Simulation summary

compound	space group	method	remark	E_form [eV per atom]
CrMn2I6	No. 12	r²SCAN+rVV10	-	-1.00
CaCoCu4O6	Pmm2	DFT-PBEsol	-	-1.02
Hf2V2SiGe	No. 63	BLYP	doubtful: it includes the strain energy of another functional's geometry	-0.49
Rh3Zn2Sb	No. 164	DFT-PBEsol	-	-0.43